First-principles data

According to r2SCAN+rVV10, amorphous Si oxynitride with 88% N (remark: a learned potential made the glass) has a density ρ of 2.970 g/cc, a Young's modulus of 229 GPa, an average cation CN of 4.01, an average bond distance of 1.731 angstrom and a formation energy of -1.25 eV atom⁻¹.
At the r2SCAN+rVV10 level, amorphous La₀.₅Pb₀.₃₇Hf₀.₁₃O₁.₃₈ (remark: a learned potential made the glass) shows a density ρ of 7.371 g/cc, a Young's modulus of 60.0 GPa, an average cation CN of 5.36, an average bond distance of 2.361 angstrom and a formation energy of -2.90 eV atom⁻¹.
At the r2SCAN+rVV10 level, amorphous silicon boron aluminum oxynitride (B/(Si+B+Al) = 0.17, Al/(Si+B+Al) = 0.16, N/(N+O) = 0.46) (remark: a learned potential made the glass) shows a density ρ of 2.676 g/cc, a Young's modulus of 139 GPa, an average cation CN of 3.85, an average bond distance of 1.678 angstrom and a formation energy of -1.97 eV atom⁻¹.
At the r2SCAN+rVV10 level, amorphous silicon aluminum oxynitride (Al/(Si+Al) = 0.13, N/(N+O) = 0.55) (remark: a learned potential made the glass) shows a density ρ of 2.825 g/cc, a Young's modulus of 171 GPa, an average cation CN of 4.01, an average bond distance of 1.717 angstrom and a formation energy of -1.84 eV atom⁻¹.
According to r2SCAN+rVV10, amorphous Hf₀.₆₁La₀.₃₉O₁.₈ (remark: a learned potential made the glass) has a density ρ of 8.050 g/cc, a Young's modulus of 108 GPa, an average cation CN of 6.48, an average bond distance of 2.264 angstrom and a formation energy of -3.75 eV atom⁻¹.
According to r2SCAN+rVV10, amorphous Ge32P12S38Te18 (remark: a learned potential made the glass) has a density ρ of 3.762 g/cc, a Young's modulus of 25.1 GPa, an average coordination number Z of 2.76, an average bond distance of 2.373 angstrom and a formation energy of -0.102 eV atom⁻¹.
According to a learned potential, amorphous Ge₀.₁₈Si₀.₁As₀.₂₇Te₀.₃₆₉Se₀.₀₈₁ has a density ρ of 4.777 g/cc, a number density (ρ_N) of 32.11 atoms/nm³ and a MCN of 2.869.
At the r2SCAN+rVV10 level, amorphous Hf62Al38 oxynitride with 50% N (remark: a learned potential made the glass) shows a density ρ of 7.826 g/cc, a Young's modulus of 163 GPa, an average cation CN of 5.20, an average bond distance of 2.043 angstrom and a formation energy of -2.50 eV atom⁻¹.
According to r2SCAN+rVV10, amorphous Hf₀.₇₉Al₀.₂₁O₁.₉ (remark: a learned potential made the glass) has a density ρ of 8.353 g/cc, a Young's modulus of 150 GPa, an average cation CN of 6.02, an average bond distance of 2.061 angstrom and a formation energy of -3.62 eV atom⁻¹.
According to r2SCAN+rVV10, amorphous Ge₀.₃Te₀.₂Se₀.₀₅S₀.₄₅ (remark: a learned potential made the glass) has a density ρ of 3.601 g/cc, a Young's modulus of 17.0 GPa, an average coordination number Z of 2.60, an average bond distance of 2.351 angstrom and a formation energy of -0.184 eV atom⁻¹.
At the r2SCAN+rVV10 level, amorphous Ti₀.₈₆Si₀.₁₄O₂ (remark: a learned potential made the glass) shows a density ρ of 3.664 g/cc, a Young's modulus of 112 GPa, an average cation CN of 5.33, an average bond distance of 1.908 angstrom and a formation energy of -3.22 eV atom⁻¹.
According to r2SCAN+rVV10, amorphous Zn₀.₃₅Si₀.₃W₀.₂Sn₀.₁₅O₁.₈₅ (remark: a learned potential made the glass) has a density ρ of 4.824 g/cc, a Young's modulus of 64.0 GPa, an average cation CN of 4.48, an average bond distance of 1.862 angstrom and a formation energy of -2.21 eV atom⁻¹.
At the DFT-r2SCAN level, amorphous Co65B35 (remark: a learned potential made the glass) shows a density ρ of 7.928 g/cc, an average coordination number Z of 11.9, an average bond distance of 2.325 angstrom and a formation energy of -0.0352 eV atom⁻¹.
At the r2SCAN+rVV10 level, amorphous Ag₀.₁₈As₀.₂Se₀.₆₂ (remark: a learned potential made the glass) shows a density ρ of 5.422 g/cc, a Young's modulus of 24.9 GPa, an average coordination number Z of 3.15, an average bond distance of 2.563 angstrom and a formation energy of -0.00623 eV atom⁻¹.
At the r2SCAN+rVV10 level, amorphous Si₀.₅K₀.₃Na₀.₂O₁.₂₅ (remark: a learned potential made the glass) shows a density ρ of 2.389 g/cc, a Young's modulus of 42.2 GPa, an average cation CN of 4.97, an average bond distance of 2.260 angstrom and a formation energy of -2.71 eV atom⁻¹.
At the DFT-r2SCAN level, Fe₀.₄₅Co₀.₂₅B₀.₃ glass (remark: a learned potential made the glass) shows a density ρ of 7.460 g/cc, an average coordination number Z of 11.8, an average bond distance of 2.387 angstrom and a formation energy of -0.0307 eV atom⁻¹.
According to r2SCAN+rVV10, amorphous Ge₀.₀₈Te₀.₄₂Se₀.₅ (remark: a learned potential made the glass) has a density ρ of 5.002 g/cc, a Young's modulus of 16.6 GPa, an average coordination number Z of 2.29, an average bond distance of 2.573 angstrom and a formation energy of 0.0312 eV atom⁻¹.
According to r2SCAN+rVV10, amorphous Ga₀.₁₃Te₀.₆₉Se₀.₁₈ (remark: a learned potential made the glass) has a density ρ of 5.471 g/cc, a Young's modulus of 21.7 GPa, an average coordination number Z of 2.57, an average bond distance of 2.693 angstrom and a formation energy of -0.0835 eV atom⁻¹.
According to r2SCAN+rVV10, amorphous Y40Al30Si30 oxide (remark: a learned potential made the glass) has a density ρ of 3.884 g/cc, a Young's modulus of 110 GPa, an average cation CN of 5.21, an average bond distance of 2.030 angstrom and a formation energy of -3.43 eV atom⁻¹.
According to DFT-r2SCAN, Fe₀.₃Co₀.₂₈Ni₀.₂₂Zr₀.₂ glass (remark: a learned potential made the glass) has a density ρ of 7.993 g/cc, an average coordination number Z of 12.4, an average bond distance of 2.670 angstrom and a formation energy of -0.0615 eV atom⁻¹.
At the r2SCAN+rVV10 level, amorphous Ti₀.₅Ta₀.₃Zr₀.₂O₂.₁₅ (remark: a learned potential made the glass) shows a density ρ of 5.623 g/cc, a Young's modulus of 107 GPa, an average cation CN of 5.83, an average bond distance of 1.992 angstrom and a formation energy of -3.27 eV atom⁻¹.
At the a learned potential level, amorphous Si₀.₄₈₅Al₀.₄₀₅La₀.₁₁O₁.₇₄ shows a density ρ of 2.950 g/cc, a number density (ρ_N) of 71.93 atoms/nm³ and an average cation coordination of 4.43.
At the r2SCAN+rVV10 level, amorphous boron silicon oxynitride (Si/(B+Si) = 0.46, N/(N+O) = 0.33) (remark: a learned potential made the glass) shows a density ρ of 2.170 g/cc, a Young's modulus of 80.4 GPa, an average cation CN of 3.43, an average bond distance of 1.545 angstrom and a formation energy of -2.07 eV atom⁻¹.
At the r2SCAN+rVV10 level, amorphous Si oxynitride with 5% N (remark: a learned potential made the glass) shows a density ρ of 2.289 g/cc, a Young's modulus of 78.8 GPa, an average cation CN of 4.00, an average bond distance of 1.629 angstrom and a formation energy of -2.84 eV atom⁻¹.